Simulation summary

According to PBEsol ΔSCF on r²SCAN+rVV10 geometries, a surface Pt atom (bonded to 9 Pt, and to Ti of the adsorbate; 0.2 Å above the adsorbate-free surface's top heavy atom; one of 2 alike) beside the adsorbed product of the step TiCl3* → TiCl2* + Cl* (earlier: TiCl4 dissociates at its bond to Cl) on uncovered (111) face of platinum (at a coverage of 0.94/nm²) (remark: its lab check passed, but had no case like this; the program warned about the relaxation's electronic state; the product may have lower forms) has a Pt 4f7/2 core-level binding energy (CLBE, Fermi-level reference, aligned to one measured peak) of 71.40 eV and a ΔBE(Pt 4f7/2) vs. the substrate peak of 0.34 eV.